Formula & System & Method & Remark & HOMO level of the slab before the etch step (E$_{vac}$ = 0) [eV] & Lowest unoccupied orbital energy of the initial slab on the absolute vacuum scale [eV] & μ$_{⊥}$(TS) − μ$_{⊥}$(initial surface) per cell, positive toward the vacuum [e Å] \\
\hline
amorphous SiO$_{2}$ surface bearing 4.1 OH per square nanometer & etch step (*O)2SiCl2 + HCl(g) → (*O)SiCl3 + *OH (HCl breaking the Si-O back bond; once the site has reacted with 1 HCl), at the Si that starts bonded to O at 1.60, O at 1.61, Cl at 2.03 and Cl at 2.04 Å, whose 1.61 Å bond breaks, 1.45 nm² cell & r²SCAN+rVV10 & one patch of a glass that a learned potential made; one site of one small amorphous model; the surface is metastable, as it has a lower form & -7.98 & -1.63 & -0.18 \\